Simulation summary

Formula, Symmetry, Theory, Result
tetragonal BaCaMo2O8, No. 82, r²SCAN, onset of strong absorption (10 per μm) 4.427 eV; reflectance at 589 nm 13.46 %; refractive index at 589 nm 2.159; extinction coefficient at 589 nm 0.000; refractive index at 193 nm 2.098; extinction coefficient at 193 nm 0.621
orthorhombic Ta3ZnN, No. 63, MACE-MPA-0 (machine-learned potential), formation energy -0.53 eV per atom